[r2SCAN] Ag2GaBO4 [I-4]: εs = 11.1
[r2SCAN+rVV10] monoclinic Cs2Se4Si [C2/m], at 300 K: κL ∥ a (within one 100 nm grain) = 0.44 W m⁻¹ K⁻¹, grain-interior phonon thermal conductivity parallel to b at 100 nm grain size = 0.52 W m⁻¹ K⁻¹, grain-interior phonon thermal conductivity parallel to c at 100 nm grain size = 0.39 W m⁻¹ K⁻¹